First-principles data

MgAs2O6 in C2/m, #12 | optB88-vdW | average volume per atom: 12.4 Å³/atom
Zn2CdAl2Se6 in P1 | v2-sregTM | computed energy gap: 1.99 eV
AlGa3TiO8 in Cm, #8, P = 10 GPa | PET-MAD-S 1.6 (machine-learned potential) | average volume per atom: 10.2 Å³/atom
Ga2Al5As5P2 in R3m, #160 | PET-OMat-S (machine-learned potential) | average volume per atom: 22.8 Å³/atom
TiRh7 in Fm-3m, #225 | MACE-MPA-0 (machine-learned potential) (remark: without LO-TO splitting) | highest-frequency Γ mode without LO–TO splitting: 246 1/cm
GaAlN2 in Cm, #8, ε = +2.25% along [100], all other strain components zero | DFT-PBEsol | static dielectric constant κ: 9.8
Sn3Si11 in I-4m2 | DFT-HSE06 | computed minimum vertical band gap: 0.474 eV
CsKRbIrH6 in F-43m | DFT-r2SCAN | static dielectric constant κ: 8.6